Calculated properties

When a substitutional chlorine impurity (Cl_O) in an amorphous oxide of Ga and Zn in the atomic ratio 1:2 (at an O site with original bond lengths of 1.83 and 1.85 Å (Ga–O) and 1.99 Å (Zn–O)) is calculated with DD-PBE0 (remark: a learned potential made the glass; not checked against measurements; one site in one model; includes a lasting rearrangement of the glass), the reaction energy of filling the O vacancy (negative if favourable) (from ½Cl2, charge 0 when empty and +1 when filled, Fermi level at the conduction band minimum) is -1.21 eV and the reaction energy of filling the O vacancy (negative if favourable) (from ½Cl2, charge +2 when empty and +1 when filled, Fermi level at the conduction band minimum) is -3.80 eV. When a nitrogen interstitial in silicon (charge state +1, free-carrier scattering neglected) is calculated with r2SCAN + T-matrix and Boltzmann transport (remark: this method missed its lab check on dopants that give free carriers; rough, as it's largely extrapolated to long waves; rough, as an atom is too loosely held to be harmonic), the lattice thermal conductivity at 300 K (1e21 defects/cm³) is 24.7 W/(m K). When the W + Os system (two neutral atoms in free space) (spin-polarized (unrestricted), lowest state found) is calculated with scalar-relativistic r2SCAN, the net number of unpaired spins (1.3 Å apart) is 2, the net number of unpaired spins (1.4 Å apart) is 2, the net number of unpaired spins (1.5 Å apart) is 2, the net number of unpaired spins (1.6 Å apart) is 2 and the net number of unpaired spins (1.8 Å apart) is 2. When one Pb atom on a substrate-free 1H-TaS2 single layer with an isolated S vacancy in the upper atomic plane of S (deposited from above, final relaxed position) is calculated with rev-vdW-DF2, the Bader charge of Pb is 0.56 e, the Hirshfeld moment of Pb is 0.00 μB, the net spin moment is 0 μB and the shortest Pb-Ta distance is 3.25 Å. We ran rev-vdW-DF2 on CH2OH* → CH2* + OH* on Ni/Si-terminated NiSi(111) (remark: this method missed its lab check) and found that its activation barrier from the adsorbed reactant is 0.61 eV. When XeF2 on 2×1-reconstructed Si0.5Ge0.5(100) with both atoms of each dimer capped by one H (not dissociated, surface concentration 0.82E14 cm-2) is calculated with r2SCAN+rVV10 (remark: one random arrangement of the alloy; at best metastable, as a reacted form is lower in r2SCAN+rVV10), the deformation energy of the surface is 0.00 eV, the deformation energy of the adsorbate is 0.01 eV, the interaction energy of the deformed adsorbate and surface is -0.34 eV, the nonlocal dispersion term of the adsorption energy is -0.18 eV, the zero-point energy change on adsorption is 0.01 eV and the highest harmonic wavenumber of the adsorbate is 540 cm-1. When an O atom (bonded to 2 In and 2 Zn; to 2 In and 1 Zn without the defect; 3.94 Å from the defect) at an O vacancy (charge +2; the missing O was bonded to 1 In, 1 Ga and 1 Zn; nearest metals Zn at 2.0 Å, Ga at 2.3 Å, In at 2.5 Å, Ga at 3.1 Å and Ga at 3.3 Å) in amorphous InGaZnO4 (a-InGaZnO4) is calculated with HSE06 on r2SCAN geometries (remark: such values missed their lab check; a learned potential made the glass), the quadrupole coupling C_Q of ¹⁷O is -2.33 MHz. We ran r2SCAN+rVV10 on ferroelectric t-PbTiO3(001) (P4mm) between (001)-oriented platinum plates with no voltage across them (17 cation planes thick, ending in PbO, fcc Pt strained to fit the film, abrupt single-domain model, with La in place of all the outermost cations at its top interface) (remark: not checked against measurements) and found that its energy difference between the polarities (polarized up minus down) is 0.79 J/m². When a surface Rh atom (bonded to H and 9 Rh, and to C of the adsorbate; level with the adsorbate-free surface's top heavy atom) beside intact adsorbed MgCp2 on Rh(111) (clean surface) (surface concentration Γ = 1.01 nm⁻²) is calculated with r2SCAN+rVV10 (remark: partly dissociated, with a bond stretched by over 18%; at best metastable, as a reacted form is lower), the bond length Rh-H is 1.93 Å, the shortest bond length Rh-Rh is 2.64 Å, the longest bond length Rh-Rh is 2.75 Å and the bond length Rh-C (to the adsorbate) is 2.21 Å. We ran ωB97M-V//ωB97X-D3(BJ) on the product complex of the gas-phase ligand exchange Cu(acac)2 + AlCl3 → Cu(acac)Cl + Al(acac)Cl2 (doublet; acac: acetylacetonate) (remark: not checked against measurements) and found that its enthalpy at 298 K relative to the separated reactants is -181.2 kJ/mol. We ran HSE06 on r2SCAN geometries on an O atom (bonded to 3 Ga at 1.84 to 1.93 Å) (the lower in coupling of 2 such) in non-crystalline In–Ga–Zn oxide with [In]:[Ga]:[Zn] = 1:2:1 (pristine, quenched model 3) (remark: such values missed their lab check; a learned potential made the glass) and found that its quadrupole coupling C_Q of ¹⁷O is 4.71 MHz. When interstitial O next to interstitial O in hexagonal La2O3 in P-3m1 (in its lowest form at each charge) is calculated with HSE06 (remark: not checked against measurements), the relaxation volume (charge -2, Fermi level at the valence band top) is 24.5 Å³, the relaxation volume (charge -2, Fermi level at the conduction band bottom) is 22.8 Å³, the slope of the formation energy with tensile biaxial strain in the (001) plane (charge -2, Fermi level at the valence band top) is -273 meV/%, the slope of the formation energy with tensile strain under uniaxial stress along [100] (charge -2, Fermi level at the valence band top, minimum over orientations) is -62 meV/% and the slope of the formation energy with tensile strain under uniaxial stress along [100] (charge -2, Fermi level at the valence band top, maximum over orientations) is -34 meV/%. We ran RPBE + harmonic transition-state theory on rescaled r2SCAN geometries and vibrations on diffusion of interstitial phosphorus in titanium aluminide in P4/mmm (fastest direction: [001], at 1 bar PH3 and 1 bar H2, dilute limit, compound formation neglected) (remark: not checked against measurements; run without spin, though r2SCAN would give the crystal moments) and found that its log10 of the permeability in atoms/(m s) (100 °C) is -10.3, its log10 of the permeability in atoms/(m s) (400 °C) is 4.8 and its log10 of the permeability in atoms/(m s) (800 °C) is 12.0. We ran LDA on wz-GaN:Zn,Nb with 33.3% Zn and 16.7% Nb as percentages of all cation sites (unstressed, one Ga24Zn16Nb8N48 SQS, uniform polarity inversion across the flat-layer hexagonal state) (remark: not checked against measurements) and found that its switching barrier is 200.7 meV per formula unit, its energy of the reversed state relative to the start, with the dopants left in place is -5.6 meV per formula unit and its spontaneous polarization (half the charge switched along c) is 124.7 μC/cm². When a free-standing (011) slab of polar orthorhombic (Pca21) HfO2 with 8 cation layers (slab at -3% equibiaxial strain, polar axis along [001], coverage of 1 OH⁻ (positive face) and 1 H⁺ (negative face) per 35 Å²) is calculated with one-shot HSE06 on r2SCAN+rVV10 orbitals and geometries (remark: not checked against measurements; it may have no barrier to the lower form; sensitive to the arrangement of H; only metastable; the k-mesh can miss a band edge), the ionisation energy (polarization's positive face) is 7.57 eV, the ionisation energy (polarization's negative face) is 6.89 eV, the electron affinity (polarization's positive face) is 2.02 eV, the electron affinity (polarization's negative face) is 1.34 eV and the calculated band gap (counting any surface states) is 5.55 eV. We ran B2GP-PLYP-D3(BJ)//ωB97X-D3(BJ) on the gas-phase dissociative electron attachment e⁻ + AlH3(NEtMe2) → AlH2(NEtMe2)⁻ + H (remark: not checked against measurements) and found that its thermochemical threshold energy at 0 K is 3.55 eV.